r2SCAN ΔSCF on r2SCAN+rVV10 geometries run on F-terminated m-HfO2(-111) (18.3 F nm⁻²), F atom (bonded to C, and to Hf of the surface) of intact adsorbed hexafluorobutadiene, adsorption density 0.76 nm⁻² (remark: not checked against measurements; the surface is metastable, as it has a lower form) finished: F 1s core-level binding energy shift ΔEB referenced to F in the 1.35 Å F–C bond of the free C4F6 molecule = -0.24 eV, initial-state part of the F 1s shift (relative to F bonded to C in gaseous C4F6, 1.35 Å from its heavy neighbour) = 1.19 eV, final-state (screening) part of the F 1s shift (relative to F bonded to C in gaseous C4F6, 1.35 Å from its heavy neighbour) = -1.43 eV